Calculated properties

C2 N2 Ta1 Zr3 (P$\bar{6}$m2) by RPA@r2SCAN → formation enthalpy -1.28 eV/atom
As1 Ga1 In1 N1 (Pmn2$_1$) by r2SCAN+rVV10 → formation enthalpy -0.29 eV/atom
ScNaS2 (R-3m) by DFT-PBEsol → formation enthalpy -1.80 eV/atom
As2 Cd2 Sr1 (P$\bar{3}$m1) by DFT-r2SCAN → formation enthalpy -0.78 eV/atom